First-principles data

Q: What does rSCAN give for In2B2AsP3 (P3m1)?
A: The theoretical band gap Eg is 0.00 eV.